DFT results

CsGaP2 (space group #67)
functional: r²SCAN
V/N: 27.9 Å^3/atom

CsTaS3(11-22) slab (space group #194)
functional: r²SCAN+rVV10
remark: perhaps lowered by a distortion
surface energy per unit area: 0.26 J m⁻²

Fe7Si3 (space group #166)
functional: r²SCAN
V/N: 10.7 Å^3/atom

W4Se5S3 (space group #160)
functional: r²SCAN+rVV10
remark: without LO-TO splitting
highest-frequency Γ mode without LO–TO splitting: 410 1/cm

TlBa2NbO6 (space group R-3m)
functional: G0W0@r²SCAN (with r²SCAN's spin-orbit coupling added)
calculated spin-orbit-corrected G0W0 minimum direct gap: 4.26 eV
lowest direct bandgap relative to the fundamental bandgap (one-shot GW with spin-orbit interaction): 0.06 eV

Cm2Fe3Ge (space group #166)
functional: r²SCAN
formation energy from the elements: -0.16 eV/atom

Ba7Ca2Si12O15(CN2)6N8 (space group P1)
functional: PBE0
net spin moment: 0.00 μB/atom

Tl2LaBr5(101) slab (space group #62)
functional: r²SCAN+rVV10
ionization potential (IP): 6.34 eV

La3GaO6 (space group #36)
functional: r²SCAN
κ_ph,a (300 K, r2SCAN BTE): 2.97 W m-1 K-1
b-axis lattice thermal conductivity at 300 K from the Boltzmann transport equation with r2SCAN: 2.54 W m-1 K-1
κ_ph ∥ c (300 K, BTE, r2SCAN): 4.19 W m-1 K-1
phonon MFP at 50% of cumulative κ_L at 300 K from the Boltzmann transport equation with r2SCAN: 45.7 nm
r2SCAN-BTE orientationally averaged lattice thermal conductivity at 300 K in the isotopically pure limit: 3.23 W m-1 K-1
4ph scattering rate Γ_4ph normalised by the total rate for heat-carrying modes at 300 K (BTE with r2SCAN force constants): 6.0 %

Hf2ZrN4 (space group #166)
functional: HSE06
V/N: 12.0 Å^3/atom

CsMg6Al5Te14 (space group #1)
functional: GW (G0W0@r²SCAN)
calculated band gap: 3.76 eV

Cu2Ag6Zn3Si2 (space group #51)
functional: r²SCAN
bulk elastic modulus: 105 GPa

AgBiHg2Ti4O12 (space group #71)
functional: r²SCAN+rVV10
formation energy from the elements: -2.26 eV/atom

In2BiTe (space group #123)
functional: r²SCAN
bulk elastic modulus: 47 GPa

SrBi2O6 (space group #162)
functional: HSE06
calculated band gap: 2.77 eV
measured: optical gap = 2.0 eV (diffuse reflectance)

LaGa2N3(100) slab (space group #36)
functional: r²SCAN
surface energy per unit area: 1.25 J m⁻²

La4Rh6O19 (space group #197)
functional: r²SCAN
V/N: 12.4 Å^3/atom

RbZnP (space group #194)
functional: r²SCAN+rVV10
formation energy from the elements: -0.55 eV/atom

NaMgBi (space group #129), temperature: 300, mass of: Bi, mass: 121.8
functional: Boltzmann equation in r²SCAN+rVV10, with Bi's mass set to 121.8
r2SCAN Boltzmann-transport lattice thermal conductivity κ_lat at 300 K, averaged over x, y and z, with the mass of one element artificially changed: 2.52 W m-1 K-1
largest eigenvalue of κ_lat (r2SCAN, phonon BTE, T = 300 K, one element's mass altered): 2.96 W m-1 K-1
lattice thermal conductivity along the least conductive direction at 300 K (BTE, r2SCAN, one element's atomic mass modified): 1.65 W m-1 K-1
ratio of maximum to minimum directional lattice thermal conductivity at 300 K from the Boltzmann transport equation with r2SCAN and an altered atomic mass for one element: 1.79
isotopically pure average lattice thermal conductivity at 300 K (r2SCAN, BTE, one element's mass changed): 2.56 W m-1 K-1
mean phonon Γ/ω at 300 K (r2SCAN BTE, atomic mass of one species altered): 3.05 %

Zr3V2Sn3 (space group #193)
functional: r²SCAN
G-modulus: 60 GPa
Young's modulus E: 152 GPa

Al6SiTe3O20 (space group #65)
functional: HSE06
calculated minimum direct band gap: 3.72 eV

PtHg4(321) slab (space group #229)
functional: r²SCAN
surface energy per unit area: 0.71 J m⁻²

Na2Ca2N (space group #166)
functional: r²SCAN+rVV10
formation energy from the elements: -0.55 eV/atom

FePt2SbO8 (space group #3)
functional: r²SCAN+U
net spin moment: 0.00 μB/atom